Within vdW-DF, a neutral tellurium vacancy (site 2 of 4) in RbSc₅Te₈ (space group C2/m) (28-atom supercell) (remark: doubtful: the moment doesn't fit the electron count, so bands are partly filled on this k-mesh) is found to have a total spin moment ms of the cell of 1.495 μB and a maximum site-projected spin moment of 0.290 μB.

A neutral indium vacancy (site 1 of 3) in In₃Al₃P₄As₂ (space group P3m1) (36-atom supercell) was studied in LDA (remark: doubtful), where its total spin moment ms of the cell equals 0.001 μB and its maximum site-projected spin moment equals 0.000 μB.

A neutral W vacancy (site 3 of 4) in W2Se3Te (space group P3m1) (36-atom cell) was studied in r2SCAN+rVV10 (remark: doubtful: the moment doesn't fit the electron count, so bands are partly filled on this k-mesh), where its total spin moment ms of the cell equals 0.610 μB and its maximum site-projected spin moment equals 0.163 μB.

A neutral thallium vacancy (site 1 of 2) in KScTl₂I₆ (space group R3) (30-atom supercell) was studied in r2SCAN+D3(BJ)-ATM, where its total spin moment ms of the cell equals 0.991 μB and its maximum site-projected spin moment equals 0.177 μB.